Crystal & Symmetry & Case & Theory & Remark & Result \\
\hline
NbW$_5$ & C2/m, no. 12 & - & r2SCAN & - & average volume per atom 16.2 Å³ per atom \\
KNaCu$_2$TeSe & P3m1, no. 156 & 1 + 1 superlattice & r2SCAN & - & bulk modulus B$_0$ 37 GPa \\
Fe$_6$Sc$_2$N & P4/mmm, no. 123 & - & PBEsol & - & a 3.945 Å; c-axis length 6.736 Å; volumetric mass density 6.953 g cm⁻³; mean distance to the closest neighbouring atom 2.190 Å; average bond length from Sc to its 12 closest atoms 2.661 Å \\
MnCoRu$_4$Sb$_2$ & P4/mmm, no. 123 & 2 + 2 superlattice & PBEsol & not the ground state & formation energy per atom 0.12 eV/atom \\
VMoGe$_4$ & Cmme, no. 67 & 2 + 2 superlattice & optPBE-vdW & - & average volume per atom 15.3 Å³ per atom \\
LuScNi2Al4 & Amm2 & 1 + 1 superlattice & rVV10 & - & average DOS within approximately ±0.4 eV of the Fermi level 0.453 states/eV per atom \\
Ti$_2$Co$_4$CuRh & P4/mmm, no. 123 & 1 + 1 superlattice & TM & - & net magnetization 0.37 Bohr magnetons per atom \\
Ni$_5$CuSb$_2$ & R$\bar{3}$m, no. 166 & - & LDA & doubtful: it includes the strain energy of another functional's geometry & formation energy per atom -0.05 eV/atom \\